First-principles data

Compound	System	Method	Remark	Minimum Cl-Cu distance [angstrom]	q_Bader(Cl solute) [e]	Solute-induced expansion normal to the boundary (relative to the clean boundary) [angstrom]
Cl at the Σ7 (111) twist grain boundary in fcc Cu	solute in place of Cu, solute density per area 2.58 nm⁻²	r²SCAN	the solute changed the boundary's structure	2.37	-0.60	0.10